DFT results

Crystal & Symmetry & Case & Method & Result \\
\hline
MgZr$_{2}$Cu & P4/mmm & (001)-oriented surface & the study of adsorption in HSE06 (starting from r2SCAN's structures) & H adsorption energy (HSE06) -0.92 eV; S adsorption energy (HSE06) -4.14 eV; HSE06 adsorption energy difference ΔE_H* − ΔE_S* 3.21 eV \\
CuTlAs & P4/nmm & - & r2SCAN+rVV10 & computed electronic band gap 0.00 eV \\
ZrNi3As2 & C2/m & - & r2SCAN+rVV10 & D$_{calc}$ 8.40 g cm⁻³; ΔE vs. competing phases 27 meV atom⁻¹; E$_{coh}$ 5.11 eV per atom; total density of states (TDOS) at E$_{F}$ 0.49 per eV per atom \\
GdNiIn5 & P4/mmm & - & r2SCAN, at 300 K with vibrations & equilibrium volume at 300 K (r2SCAN + phonons) 22.80 Å^3/atom \\
Y$_{7}$CoAl$_{24}$O$_{48}$ & C2 & - & HSE06 hybrid DFT & computed electronic band gap 2.61 eV \\
Mn$_{2}$Fe$_{3}$ & C2/c & (20$\bar{1}$)-oriented surface & r2SCAN meta-GGA & specific surface energy 1.98 J/m² \\
Y3MgCu4 & R-3m & - & r2SCAN meta-GGA & magnetic moment per atom 0.00 μ_B/atom \\
FeIr & Pm-3m & - & r2SCAN meta-GGA & bulk elastic modulus 256 GPa \\
nickel(II) tellurite (NiTeO$_{3}$) & Pnma & (001)-oriented surface & the study of adsorption in HSE06 (starting from r2SCAN's structures) & H adsorption energy (HSE06) 0.69 eV \\
Hf$_{4}$AlP & I422 & - & r2SCAN meta-GGA & magnetic moment per atom 0.00 μ_B/atom \\
Dy$_{2}$PdGe & P2$_{1}$/m & (100)-oriented surface & r2SCAN meta-GGA & r2SCAN E$_{ads}$(H$_{2}$S, molecular) -0.77 eV \\
UNiSi & Pnma & - & r2SCAN meta-GGA & maximum magnetic moment on an individual atom 1.39 μB; saturation magnetic polarisation J$_{s}$ 0.00 T; magnitude of the spin polarization at the Fermi level 0.00 %; magnetic energy difference ΔE = E$_{other}$ − E$_{FM}$ (lowest-energy other order) -16 meV per magnetic atom \\